PBE+D3(BJ) gives Mo3ReS7Se (No. 156) (+2% isotropic strain within the (0001) plane) an a-axis length of 3.232 Å, a cell length c of 23.90 Å, a ρ_calc of 5.972 g cm⁻³, a mean NN distance of 2.418 Å, a minimum first-shell distance around Re of 2.389 Å and a maximum first-shell bond length around rhenium of 2.390 Å.

DFT (PBE) gives NbSi6C7 (No. 160) a ρ_calc of 3.712 g cm⁻³, a mean NN distance of 1.914 Å, an a-axis length of 3.125 Å, a cell length c of 54.81 Å and an avg. NN distance at the Nb site (4 neighbors) of 2.079 Å.

GFN1-xTB (tight binding) predicts that pseudobrookite-type MgTi2O5 (under biaxial strain of +2% in the (001) plane, other dimensions fixed) has a calculated direct band gap of 1.764 eV. Experiment gives unstrained MgTi2O5 (pseudobrookite, Cmcm) a band gap of 3.4 eV.

DFT (PBEsol) predicts that BiSbSTe2 (No. 6) (+0.75% isotropic strain within the (001) plane) has a maximum first-shell bond length around antimony of 2.744 Å and an ε_zz (z normal to the (001) plane) of -0.941 %.

r2SCAN meta-GGA gives Hf3W3C5 (No. 8) (under biaxial strain of +1.5% in the (001) plane, other dimensions fixed) a N(E) within ~0.4 eV of E_F of 0.356 states/eV per atom, an energy relative to the unstrained structure of 9.497 meV atom⁻¹ and an average in-plane stress (σ_xx + σ_yy)/2 (tensile > 0) of 8.074 GPa.

DFT (PBE) predicts that NbW (No. 65) (ε_[010] = -1.5%, uniaxial) has a lowest zone-centre optic mode frequency (negative when imaginary) of 157.6 cm-1.

DFT (PBEsol) predicts that Al6N3PAs2 (No. 8) has an a-axis length of 13.17 Å, a unit-cell edge length b of 3.505 Å, a cell length c of 8.219 Å, a ρ_calc of 3.494 g cm⁻³, a mean NN distance of 2.036 Å and a lattice angle β of the conventional cell of 105.5 deg.

MACE-MPA-0+D3(BJ) (machine-learned potential) gives BiSbTe3 (No. 11) (+0.5% isotropic strain within the (001) plane) a mean atomic volume of 32.9 Å³/atom.